DFT results

At the DFT-PBEsol level, AgIn2AsS2 (No. 119) shows a volume of 25.3 Å³ per atom.